Task: estimate the r²SCAN+rVV10 result for the etch step Cl2(g) → Cl (on 1 O) + Cl (on 3 Y) (Cl2 breaking its Cl-Cl bond) on clean bixbyite Y$_{2}$O$_{3}$(111) surface (1.94 nm² cell) (remark: not checked against measurements).
Answer: energy of the same dissociation (from the separated reactants to its lowest product found, which may be bonded otherwise than in the equation) -2.71 eV